Simulation summary

## Ag at the Σ7 (111) twist grain boundary in fcc Cu, most stable site, one solute atom per 1.16 nm²
r2SCAN results
solute-to-nearest-Cu distance for the Ag solute: 2.43 Å
Bader charge on the Ag solute atom: -0.13 e
Ag solute Voronoi volume: 13.1 Å3